gaseous SnF4(NHMe2)⁻ (doublet, anion of: (dimethylamine)tetrafluorotin) was studied in ωB97X-D3(BJ), where its θ$_{max}$(F–Sn–N) equals 86 deg.
Within ωB97X-D3(BJ), gaseous SnF4(py)⁻ (doublet, anion of: tetrafluoro(pyridine)tin) is found to have a θ$_{max}$(F–Sn–N) of 172 deg.